{"compound": "Bi2Au4S", "space_group": "P2_1/m", "method": "r2SCAN+rVV10", "volume per atom [Å³ per atom]": 21.9}
{"compound": "SnCuW2", "space_group": "P2_1/m", "method": "DFT-r2SCAN", "volume per atom [Å³ per atom]": 17.7}
{"compound": "TiCrF8", "space_group": "P-1", "method": "r2SCAN+U+rVV10", "volume per atom [Å³ per atom]": 12.8}
{"compound": "AlGeBi", "space_group": "P2/m", "method": "r2SCAN+rVV10", "volume per atom [Å³ per atom]": 26.2}
{"compound": "K3AsSe2S2", "space_group": "Pnma", "method": "DFT-HSE06", "volume per atom [Å³ per atom]": 31.0}
{"compound": "In3CaGe4", "space_group": "P-3m1", "method": "DFT-r2SCAN", "volume per atom [Å³ per atom]": 25.1}
{"compound": "FeMnSe2I", "space_group": "I-42d", "method": "r2SCAN+rVV10", "volume per atom [Å³ per atom]": 27.2}
{"compound": "InCu5O4", "space_group": "I222", "method": "DFT-r2SCAN", "volume per atom [Å³ per atom]": 13.7}
{"compound": "InCdMgCuSe4", "space_group": "I-4", "method": "r2SCAN+rVV10", "volume per atom [Å³ per atom]": 25.7}
{"compound": "Nb6CrO7", "space_group": "R-3", "method": "DFT-r2SCAN", "volume per atom [Å³ per atom]": 12.2}
{"compound": "SnTiF6", "space_group": "R-3", "method": "r2SCAN+U", "volume per atom [Å³ per atom]": 15.8}
{"compound": "InMgO2", "space_group": "Pmmn", "method": "DFT-r2SCAN", "volume per atom [Å³ per atom]": 14.5}
{"compound": "NiCoMnMo4B7N7Se2S6Cl6", "space_group": "P3", "method": "r2SCAN+rVV10", "volume per atom [Å³ per atom]": 16.4}
{"compound": "BeMgH4", "space_group": "Cmcm", "method": "DFT-r2SCAN", "volume per atom [Å³ per atom]": 8.9}
{"compound": "Th2AlON3", "space_group": "I4mm", "method": "DFT-r2SCAN", "volume per atom [Å³ per atom]": 13.1}
{"compound": "Cs4CI3", "space_group": "Cmmm", "method": "DFT-r2SCAN", "volume per atom [Å³ per atom]": 48.6}
{"compound": "MnNdN2", "space_group": "I-42d", "method": "DFT-r2SCAN", "volume per atom [Å³ per atom]": 13.5}
{"compound": "MgSmBa2N3", "space_group": "P2_1", "method": "r2SCAN+rVV10", "volume per atom [Å³ per atom]": 19.3}
{"compound": "Mn4V3C5", "space_group": "P-3m1", "method": "DFT-r2SCAN", "volume per atom [Å³ per atom]": 9.6}
{"compound": "TaSi", "space_group": "Pnma", "method": "DFT-r2SCAN", "volume per atom [Å³ per atom]": 15.4}
{"compound": "InTaO2", "space_group": "R-3", "method": "DFT-r2SCAN", "volume per atom [Å³ per atom]": 17.2}
{"compound": "RuRh2Te6", "space_group": "Pnma", "method": "r2SCAN+rVV10", "volume per atom [Å³ per atom]": 23.8}
{"compound": "CrMoB4", "space_group": "P3m1", "method": "DFT-r2SCAN", "volume per atom [Å³ per atom]": 8.5}
{"compound": "In2SiSe5", "space_group": "C222_1", "method": "r2SCAN+rVV10", "volume per atom [Å³ per atom]": 27.8}
{"compound": "MoFeY2O6", "space_group": "P2_1/c", "method": "DFT-HSE06", "volume per atom [Å³ per atom]": 11.8}
{"compound": "FeMn4W", "space_group": "Cmmm", "method": "DFT-r2SCAN", "volume per atom [Å³ per atom]": 13.6}
{"compound": "GaMn", "space_group": "Pmma", "method": "DFT-r2SCAN", "volume per atom [Å³ per atom]": 14.3}
{"compound": "Ta2BiS7", "space_group": "P2_1/m", "method": "r2SCAN+rVV10", "volume per atom [Å³ per atom]": 22.2}
{"compound": "Sb2Te3", "space_group": "R-3m", "method": "vdW-DF3-opt2", "volume per atom [Å³ per atom]": 32.8}
{"compound": "AlSbSiO6", "space_group": "P4_2nm", "method": "r2SCAN+rVV10", "volume per atom [Å³ per atom]": 9.3}
{"compound": "ZnGeC", "space_group": "P-1", "method": "DFT-r2SCAN", "volume per atom [Å³ per atom]": 16.5}
{"compound": "MoSnO3", "space_group": "P-1", "method": "r2SCAN+rVV10", "volume per atom [Å³ per atom]": 15.2}